{"compound": "diamond (carbon)", "system": "complex formed by a substitutional O impurity and a substitutional Sn impurity, lowest-energy configuration for each charge state", "method": "DD-r2SCAN", "acceptor ionization energy (0/-1) [eV]": 3.53, "pressure coefficient of the (0/-1) transition level relative to the valence band maximum [meV/GPa]": 9, "pressure coefficient of the energy separation from the (0/-1) level up to the CBM [meV/GPa]": -4}